Computed values

At the r²SCAN level, monoclinic Al4 As1 Ga8 P1 Sb10 (Cm, No. 8) shows a D_calc of 4.946 g cm⁻³, a mean nearest-neighbour distance of 2.591 angstrom, a cell parameter a of 42.62 angstrom, a unit-cell parameter b of 4.288 angstrom, a lattice parameter c of 7.421 angstrom and a lattice parameter β (conventional cell) of 100.0 deg.